* Ga3In2P5 [Imm2], (100)-oriented surface, 4.0 Å thick: PBE average nearest-neighbour interatomic distance 2.358 Å, film thickness measured between the outermost atomic centers 2.534 Å, separation of the closest pair of atoms 2.310 Å
* Ni2Al3, (0001)-oriented film, approximately 10 Å thick, with In on the outermost Al sites: PBEsol average nearest-neighbour interatomic distance 2.454 Å, thickness d from the bottommost to the topmost atom 8.723 Å, nearest-neighbour separation between a substitutional atom and the host film 2.613 Å
* L12 AuAg3, (111)-oriented surface, 4.7 Å thick: PBEsol average nearest-neighbour interatomic distance 2.866 Å, film thickness measured between the outermost atomic centers 2.379 Å, separation of the closest pair of atoms 2.865 Å
* CsCl-type AlNi, (110)-oriented surface, 8.0 Å thick: LDA average nearest-neighbour interatomic distance 2.406 Å, film thickness measured between the outermost atomic centers 6.174 Å, separation of the closest pair of atoms 2.360 Å
* Ta, (111)-oriented film, approximately 10 Å thick, with Ti on the outermost Ta sites: PBE average nearest-neighbour interatomic distance 2.713 Å, thickness d from the bottommost to the topmost atom 8.202 Å, nearest-neighbour separation between a substitutional atom and the host film 2.645 Å
* Ru2NbTi [Fm-3m], (110)-oriented surface, 8.7 Å thick: PBEsol average nearest-neighbour interatomic distance 2.595 Å, film thickness measured between the outermost atomic centers 6.709 Å, separation of the closest pair of atoms 2.498 Å
* InCu2LaO4 [C2/m], (010)-oriented surface, 9.1 Å thick: PBE average nearest-neighbour interatomic distance 1.931 Å, film thickness measured between the outermost atomic centers 7.343 Å, separation of the closest pair of atoms 1.811 Å
* NiHgAl4 [R-3m], (11-20) surface, 8.3 Å film: PBEsol average nearest-neighbour interatomic distance 2.417 Å, film thickness measured between the outermost atomic centers 6.628 Å, separation of the closest pair of atoms 2.347 Å
* GaIn2P2As [Imm2], (010)-oriented surface, 18.4 Å thick: PBEsol average nearest-neighbour interatomic distance 2.437 Å, film thickness measured between the outermost atomic centers 16.64 Å, separation of the closest pair of atoms 2.355 Å
* CaBGeP, (100)-oriented film, slab thickness of about 8 Å, indexed in the ordered cell, Ge atoms nearest the surface replaced with Zr: PBEsol average nearest-neighbour interatomic distance 2.179 Å, thickness d from the bottommost to the topmost atom 6.952 Å, nearest-neighbour separation between a substitutional atom and the host film 2.352 Å
* Ga2TeSe [P3m1], 2D slab, 4 monolayers: PBE+D3(BJ) average nearest-neighbour interatomic distance 2.517 Å, thickness d from the bottommost to the topmost atom 28.99 Å, mean interlayer distance 7.987 Å
* Fe [Fd-3m], (001) surface, 7.7 Å film: PBE average nearest-neighbour interatomic distance 2.390 Å, film thickness measured between the outermost atomic centers 6.636 Å, separation of the closest pair of atoms 2.188 Å